Calculated properties

Zr$_2$Co$_3$Sn$_2$ (No. 224)
functional: r²SCAN
remark: the magnetic order is undecided
largest atomic moment: 1.17 μB
magnetisation: 0.27 T
size of the spin polarisation at Fermi level: 18 %
lead of parallel spins over the best other order: 1 meV per magnetic atom

Sr$_{16}$Co$_7$AuMo$_8$O$_{48}$ (No. 2)
functional: r2SCAN+U
remark: the magnetic order is undecided
largest atomic moment: 2.62 μB
magnetisation: 0.09 T
lead of parallel spins over the best other order: -12 meV per magnetic atom

Ni$_7$Si$_2$ (No. 162)
functional: r²SCAN
largest atomic moment: 1.03 μB
magnetisation: 0.17 T
size of the spin polarisation at Fermi level: 72 %

KNd$_2$Co$_2$Si$_2$ (No. 129)
functional: r2SCAN+rVV10
remark: 4f moments left out
largest atomic moment: 0.82 μB
magnetisation: 0.00 T
size of the spin polarisation at Fermi level: 0.00 %
lead of parallel spins over the best other order: -6 meV per magnetic atom

Li$_2$Co$_{12}$Ni$_7$ (No. 164)
functional: r²SCAN
remark: the magnetic order is undecided
largest atomic moment: 1.93 μB
magnetisation: 1.32 T
size of the spin polarisation at Fermi level: 53 %
lead of parallel spins over the best other order: 0.0 meV per magnetic atom

VCrP (Pnma)
functional: r2SCAN+rVV10
largest atomic moment: 1.73 μB
magnetisation: 0.00 T
size of the spin polarisation at Fermi level: 0.00 %
lead of parallel spins over the best other order: -13 meV per magnetic atom

cubic EuF$_2$
functional: HSE06
remark: the magnetic order is undecided
largest atomic moment: 6.82 μB
magnetisation: 0.00 T
lead of parallel spins over the best other order: -1 meV per magnetic atom

GaTiV$_2$N$_2$ (No. 194)
functional: r²SCAN
largest atomic moment: 0.88 μB
magnetisation: 0.00 T
size of the spin polarisation at Fermi level: 0.00 %
lead of parallel spins over the best other order: -35 meV per magnetic atom

Mn$_2$As (No. 216)
functional: r²SCAN
largest atomic moment: 3.79 μB
magnetisation: 0.24 T
size of the spin polarisation at Fermi level: 98 %
expt.: Mn2As (tetragonal, P4/nmm): ordered moment 3.7 μB (powder, for Mn, Mn(I) site, neutron diffraction)

montroseite VO(OH)
functional: r²SCAN
largest atomic moment: 1.53 μB
magnetisation: 0.67 T
size of the spin polarisation at Fermi level: 100 %
lead of parallel spins over the best other order: 4.1 meV per magnetic atom

Sr$_2$La$_6$O$_9$ (No. 166)
functional: r²SCAN
remark: the magnetic order is undecided
largest atomic moment: 0.09 μB
magnetisation: 0.05 T
size of the spin polarisation at Fermi level: 41 %

LiAg7Hg3Sn4TcTe8Se8 (P1)
functional: r2SCAN+rVV10
largest atomic moment: 3.13 μB
magnetisation: 0.00 T
lead of parallel spins over the best other order: -26 meV per magnetic atom

Ta$_2$VO$_6$ (No. 141)
functional: HSE06
remark: the magnetic order is undecided
largest atomic moment: 2.03 μB
magnetisation: 0.29 T
lead of parallel spins over the best other order: 1 meV per magnetic atom

MgMnAl$_4$Te$_8$ (No. 81)
functional: r²SCAN
remark: the magnetic order is undecided
largest atomic moment: 4.43 μB
magnetisation: 0.13 T
lead of parallel spins over the best other order: -3 meV per magnetic atom

BC$_{35}$N$_2$ (No. 8)
functional: r2SCAN+rVV10
largest atomic moment: 0.08 μB
magnetisation: 0.00 T
size of the spin polarisation at Fermi level: 26 %
lead of parallel spins over the best other order: 6 meV per magnetic atom

Fe$_4$CoCuAs$_4$ (No. 82)
functional: r²SCAN
largest atomic moment: 2.83 μB
magnetisation: 0.96 T
size of the spin polarisation at Fermi level: 57 %
lead of parallel spins over the best other order: 18 meV per magnetic atom

Co$_3$RhIr$_2$ (No. 189)
functional: r²SCAN
largest atomic moment: 2.16 μB
magnetisation: 1.19 T
size of the spin polarisation at Fermi level: 52 %
lead of parallel spins over the best other order: 69.3 meV per magnetic atom

Sc2ZrN3 (P63/mmc)
functional: r²SCAN
largest atomic moment: 0.22 μB
magnetisation: 0.00 T
size of the spin polarisation at Fermi level: 0.00 %
lead of parallel spins over the best other order: -9 meV per magnetic atom

MnAu$_3$Sn$_4$ (No. 164)
functional: r²SCAN
largest atomic moment: 3.89 μB
magnetisation: 0.25 T
size of the spin polarisation at Fermi level: 4 %
lead of parallel spins over the best other order: 20 meV per magnetic atom

Gd$_2$TiO$_5$ (No. 15)
functional: HSE06
largest atomic moment: 6.84 μB
magnetisation: 0.00 T
lead of parallel spins over the best other order: -1 meV per magnetic atom

La$_2$InO$_2$ (No. 139)
functional: r2SCAN+rVV10
largest atomic moment: 0.64 μB
magnetisation: 0.00 T
lead of parallel spins over the best other order: -31 meV per magnetic atom

NiWN$_2$ (No. 194)
functional: r²SCAN
largest atomic moment: 1.37 μB
magnetisation: 0.00 T
size of the spin polarisation at Fermi level: 0.00 %
lead of parallel spins over the best other order: -94 meV per magnetic atom

LiNd3CuHf(SO4)4(TeO3)4 (P1)
functional: r2SCAN+U
remark: 4f moments left out; the magnetic order is undecided
largest atomic moment: 0.74 μB
magnetisation: 0.02 T
lead of parallel spins over the best other order: 0.0 meV per magnetic atom

CeTh$_3$Fe$_4$Si$_4$ (No. 99)
functional: r²SCAN
remark: the magnetic order is undecided
largest atomic moment: 0.99 μB
magnetisation: 0.04 T
size of the spin polarisation at Fermi level: 54 %
lead of parallel spins over the best other order: -3 meV per magnetic atom